Computed values

[r²SCAN+rVV10] H₂S adsorbed on low-cristobalite SiO₂(101) with a surface F density of 4.9 nm⁻², not dissociated, surface concentration 0.61E14 cm-2: smallest interatomic distance between non-bonded adsorbate S and surface Si atoms = 3.80 Å, largest change in d(S–H) from the free to the adsorbed molecule = 0.002 Å